* BiGaO$_{3}$(100) surface [Pnma, orthorhombic], 8.4 Å film: PBEsol+D3(BJ) E$_{vac}$ − E$_{CBM}$ 3.35 eV
* Ga12Sn3Sb6Te2S [Fmm2]: DFT (LDA) calculated band gap E$_{g}$ 0.00 eV
* ScZr2In3 [Cmmm], Ta substituting for Sc, 1 in 6: DFT-PBEsol average DOS within approximately ±0.4 eV of the Fermi level 0.747 states/eV per atom
* Na5HCl4 [I4/mmm], (100) surface, 7.8 Å film: TPSS calculated band gap E$_{g}$ 3.82 eV
* Sr2PdO4 [Pbam], (010) surface, 4.9 Å film: DFT-PBEsol ionization potential (IP) 3.56 eV
* Ti4ZnGe7 [I-4m2]: PET-OMat-S (machine-learned potential) B$_{0}$ 104 GPa
* SrThBr$_{6}$ [Pmma, orthorhombic], 2D sheet, 1 layer: HSE06+D3(BJ) calculated band gap E$_{g}$ 3.82 eV
* orthorhombic AgAlO$_{2}$, S$_{\mathrm{O}}$ center (3-fold site), 1 in 16: BLYP (remark: doubtful: it includes the strain energy of another functional's geometry) substitutional energy 2.84 eV